TcSO6F (P21/c) / r2SCAN+rVV10 / mean Bader basin volume (Tc) 9.4 Å³ / mean Bader basin volume (S) 3.5 Å³ / mean Bader basin volume (O) 15.0 Å³ / mean Bader basin volume (F) 14.7 Å³
LaPd4As3 (P4/mmm) / DFT-r2SCAN / mean Bader basin volume (La) 21.5 Å³ / mean Bader basin volume (Pd) 18.0 Å³ / mean Bader basin volume (As) 18.3 Å³
Zn3Pd2Y3 (P-62m, #189) / DFT-r2SCAN / mean Bader basin volume (Y) 16.1 Å³ / mean Bader basin volume (Pd) 25.3 Å³ / mean Bader basin volume (Zn) 22.9 Å³
Ga3Ni12Nb (P4/mmm, #123) / DFT-r2SCAN / mean Bader basin volume (Nb) 11.9 Å³ / mean Bader basin volume (Ni) 11.3 Å³ / mean Bader basin volume (Ga) 11.1 Å³
In3Au2Hf3 (P-62m, #189) / DFT-r2SCAN / mean Bader basin volume (Hf) 15.7 Å³ / mean Bader basin volume (Au) 24.2 Å³ / mean Bader basin volume (In) 23.5 Å³
La2AgGa (Fm-3m) / DFT-r2SCAN / mean Bader basin volume (La) 25.0 Å³ / mean Bader basin volume (Ag) 28.9 Å³ / mean Bader basin volume (Ga) 31.3 Å³
Rh2MnSr2 (Immm, #71) / DFT-r2SCAN / mean Bader basin volume (Sr) 19.6 Å³ / mean Bader basin volume (Mn) 19.3 Å³ / mean Bader basin volume (Rh) 28.5 Å³
YAu2Zn2Ga (P-3m1) / DFT-r2SCAN / mean Bader basin volume (Y) 15.0 Å³ / mean Bader basin volume (Au) 24.8 Å³ / mean Bader basin volume (Zn) 14.3 Å³ / mean Bader basin volume (Ga) 16.6 Å³
Zn8Au4Ag (Pmm2, #25) / DFT-r2SCAN / mean Bader basin volume (Ag) 18.1 Å³ / mean Bader basin volume (Au) 20.7 Å³ / mean Bader basin volume (Zn) 13.1 Å³
Ag2Ga5 (C2/m) / DFT-r2SCAN / mean Bader basin volume (Ag) 19.1 Å³ / mean Bader basin volume (Ga) 17.2 Å³
C8H14N2O9Sr (C2/c) / r2SCAN+rVV10 / mean Bader basin volume (Sr) 16.7 Å³ / mean Bader basin volume (C) 6.4 Å³ / mean Bader basin volume (O) 17.2 Å³ / mean Bader basin volume (N) 11.2 Å³ / mean Bader basin volume (H) 4.1 Å³
NpFr2F6 (P-3m1, #164) / r2SCAN+U / mean Bader basin volume (Fr) 38.9 Å³ / mean Bader basin volume (Np) 16.7 Å³ / mean Bader basin volume (F) 17.3 Å³
RbTaTeO6 (Imma) / DFT-r2SCAN / mean Bader basin volume (Rb) 28.9 Å³ / mean Bader basin volume (Ta) 8.9 Å³ / mean Bader basin volume (Te) 8.2 Å³ / mean Bader basin volume (O) 15.0 Å³
YHf2Cu6 (P6/mmm) / DFT-r2SCAN / mean Bader basin volume (Y) 14.4 Å³ / mean Bader basin volume (Hf) 14.7 Å³ / mean Bader basin volume (Cu) 16.3 Å³
IrEu4 (I41/amd, #141) / DFT-r2SCAN / mean Bader basin volume (Eu) 33.2 Å³ / mean Bader basin volume (Ir) 40.4 Å³
ReTi2B2 (P4/mbm, #127) / DFT-r2SCAN / mean Bader basin volume (Ti) 8.4 Å³ / mean Bader basin volume (Re) 17.7 Å³ / mean Bader basin volume (B) 10.5 Å³